Computed values

- Sr8AgN2 (C2/m): r²SCAN+rVV10 electric field gradient V_zz at Ag 7.41 ×10²¹ V/m², quadrupole asymmetry parameter for silver 0.04, electric field gradient V_zz at N 0.73 ×10²¹ V/m², quadrupole asymmetry parameter for nitrogen 0.75, magnitude of the N quadrupole coupling constant 0.361 MHz, frequency of the uppermost N NQR line 0.338 MHz
- Sr2AlGe2 (C2/m): r2SCAN electric field gradient V_zz at Al 1.04 ×10²¹ V/m², quadrupole asymmetry parameter for aluminum 0.19, magnitude of the Al quadrupole coupling constant 3.69 MHz, frequency of the uppermost Al NQR line 1.10 MHz
- Sr2CuRuO6 (I4/m): r²SCAN+U electric field gradient V_zz at Sr -3.60 ×10²¹ V/m², quadrupole asymmetry parameter for strontium 0.00, magnitude of the Sr quadrupole coupling constant 26.6 MHz, frequency of the uppermost Sr NQR line 4.43 MHz, electric field gradient V_zz at Cu -17.8 ×10²¹ V/m², quadrupole asymmetry parameter for copper 0.00
- KAgMnBr4 (P2_1/m): r²SCAN+U+rVV10 electric field gradient V_zz at K -0.87 ×10²¹ V/m², quadrupole asymmetry parameter for potassium 0.52, magnitude of the K quadrupole coupling constant 1.27 MHz, frequency of the uppermost K NQR line 0.665 MHz, electric field gradient V_zz at Ag -5.20 ×10²¹ V/m², quadrupole asymmetry parameter for silver 0.96
- Ta6VMo5 (Immm): r2SCAN electric field gradient V_zz at V 0.30 ×10²¹ V/m², quadrupole asymmetry parameter for vanadium 0.01, magnitude of the V quadrupole coupling constant 0.380 MHz, frequency of the uppermost V NQR line 0.081 MHz
- SrBiNpO6 (P-31c): r2SCAN electric field gradient V_zz at Sr 2.57 ×10²¹ V/m², quadrupole asymmetry parameter for strontium 0.00, magnitude of the Sr quadrupole coupling constant 19.0 MHz, frequency of the uppermost Sr NQR line 3.16 MHz, electric field gradient V_zz at Bi 2.46 ×10²¹ V/m², quadrupole asymmetry parameter for bismuth 0.00
- SrAgAl2 (Cmcm): r2SCAN electric field gradient V_zz at Sr 5.33 ×10²¹ V/m², quadrupole asymmetry parameter for strontium 0.92, magnitude of the Sr quadrupole coupling constant 39.3 MHz, frequency of the uppermost Sr NQR line 6.08 MHz, electric field gradient V_zz at Ag 4.80 ×10²¹ V/m², quadrupole asymmetry parameter for silver 0.82
- Nb3VS6 (P6_322): r2SCAN electric field gradient V_zz at V 1.88 ×10²¹ V/m², quadrupole asymmetry parameter for vanadium 0.00, magnitude of the V quadrupole coupling constant 2.36 MHz, frequency of the uppermost V NQR line 0.506 MHz, electric field gradient V_zz at S 2.42 ×10²¹ V/m², quadrupole asymmetry parameter for sulfur 0.12
- Na3VF6 (P21/c): r²SCAN+U electric field gradient V_zz at V 8.78 ×10²¹ V/m², quadrupole asymmetry parameter for vanadium 0.30, magnitude of the V quadrupole coupling constant 11.0 MHz, frequency of the uppermost V NQR line 2.34 MHz
- MgNiPdF6 (P4_2nm): r²SCAN+U electric field gradient V_zz at Mg 0.54 ×10²¹ V/m², quadrupole asymmetry parameter for magnesium 0.45, magnitude of the Mg quadrupole coupling constant 2.60 MHz, frequency of the uppermost Mg NQR line 0.751 MHz, electric field gradient V_zz at Ni -0.68 ×10²¹ V/m², quadrupole asymmetry parameter for nickel 0.18
- Ta2VRu3 (Pmma): r2SCAN electric field gradient V_zz at Ta 4.56 ×10²¹ V/m², quadrupole asymmetry parameter for tantalum 0.55, magnitude of the Ta quadrupole coupling constant 350 MHz, frequency of the uppermost Ta NQR line 72.5 MHz, electric field gradient V_zz at V 1.01 ×10²¹ V/m², quadrupole asymmetry parameter for vanadium 0.62
- MgAg4Zn2 (I4/mmm): r2SCAN electric field gradient V_zz at Mg 0.46 ×10²¹ V/m², quadrupole asymmetry parameter for magnesium 0.03, magnitude of the Mg quadrupole coupling constant 2.23 MHz, frequency of the uppermost Mg NQR line 0.668 MHz, electric field gradient V_zz at Ag 6.07 ×10²¹ V/m², quadrupole asymmetry parameter for silver 0.47
- BaLa3Se4 (Cmmm): r²SCAN+rVV10 electric field gradient V_zz at Ba 1.77 ×10²¹ V/m², quadrupole asymmetry parameter for barium 0.46, magnitude of the Ba quadrupole coupling constant 10.1 MHz, frequency of the uppermost Ba NQR line 5.22 MHz
- Ca4Au3Bi (I4/mmm): r2SCAN electric field gradient V_zz at Ca 0.37 ×10²¹ V/m², quadrupole asymmetry parameter for calcium 0.20, magnitude of the Ca quadrupole coupling constant 0.370 MHz, frequency of the uppermost Ca NQR line 0.079 MHz, electric field gradient V_zz at Bi 13.5 ×10²¹ V/m², quadrupole asymmetry parameter for bismuth 0.00
- Al2CS (I-42d): r2SCAN electric field gradient V_zz at S -2.19 ×10²¹ V/m², quadrupole asymmetry parameter for sulfur 0.00, magnitude of the S quadrupole coupling constant 3.67 MHz, frequency of the uppermost S NQR line 1.84 MHz
- Zr2CSb (R-3m): r2SCAN electric field gradient V_zz at Zr 2.22 ×10²¹ V/m², quadrupole asymmetry parameter for zirconium 0.00, magnitude of the Zr quadrupole coupling constant 9.45 MHz, frequency of the uppermost Zr NQR line 2.83 MHz, electric field gradient V_zz at C 0.11 ×10²¹ V/m², quadrupole asymmetry parameter for carbon 0.00
- Cs2Rb3KCl6 (C2/m): r²SCAN+rVV10 electric field gradient V_zz at Cs 1.79 ×10²¹ V/m², quadrupole asymmetry parameter for cesium 0.82, magnitude of the Cs quadrupole coupling constant 0.149 MHz, frequency of the uppermost Cs NQR line 0.030 MHz, electric field gradient V_zz at K 0.44 ×10²¹ V/m², quadrupole asymmetry parameter for potassium 0.47
- BaAl4S7 (Pmn2_1): r2SCAN electric field gradient V_zz at Ba 3.96 ×10²¹ V/m², quadrupole asymmetry parameter for barium 0.23, magnitude of the Ba quadrupole coupling constant 22.6 MHz, frequency of the uppermost Ba NQR line 11.4 MHz
- LaCu3In2 (Cmmm): r2SCAN electric field gradient V_zz at La -3.71 ×10²¹ V/m², quadrupole asymmetry parameter for lanthanum 0.50, magnitude of the La quadrupole coupling constant 18.5 MHz, frequency of the uppermost La NQR line 3.85 MHz, electric field gradient V_zz at In 4.92 ×10²¹ V/m², quadrupole asymmetry parameter for indium 0.11
- BaRu3O12 (R3c): r2SCAN electric field gradient V_zz at Ba -7.14 ×10²¹ V/m², quadrupole asymmetry parameter for barium 0.00, magnitude of the Ba quadrupole coupling constant 40.8 MHz, frequency of the uppermost Ba NQR line 20.4 MHz, electric field gradient V_zz at Ru -10.3 ×10²¹ V/m², quadrupole asymmetry parameter for ruthenium 0.47
- MgNi3Si6 (R-3m): r2SCAN electric field gradient V_zz at Mg -1.95 ×10²¹ V/m², quadrupole asymmetry parameter for magnesium 0.00, magnitude of the Mg quadrupole coupling constant 9.37 MHz, frequency of the uppermost Mg NQR line 2.81 MHz
- Sr2Pt4BiSb3 (P-4m2): r2SCAN electric field gradient V_zz at Sr 1.01 ×10²¹ V/m², quadrupole asymmetry parameter for strontium 0.24, magnitude of the Sr quadrupole coupling constant 7.48 MHz, frequency of the uppermost Sr NQR line 1.24 MHz, electric field gradient V_zz at Bi -41.1 ×10²¹ V/m², quadrupole asymmetry parameter for bismuth 0.00
- BaAgGaF6 (P312): r2SCAN electric field gradient V_zz at Ga 0.09 ×10²¹ V/m², quadrupole asymmetry parameter for gallium 0.00, magnitude of the Ga quadrupole coupling constant 0.373 MHz, frequency of the uppermost Ga NQR line 0.187 MHz, electric field gradient V_zz at F 7.82 ×10²¹ V/m², quadrupole asymmetry parameter for fluorine 0.54
- TlPaTeO6 (P-31c): r2SCAN electric field gradient V_zz at Tl -4.91 ×10²¹ V/m², quadrupole asymmetry parameter for thallium 0.00, electric field gradient V_zz at Pa 58.7 ×10²¹ V/m², quadrupole asymmetry parameter for protactinium 0.00, electric field gradient V_zz at Te -1.13 ×10²¹ V/m², quadrupole asymmetry parameter for tellurium 0.00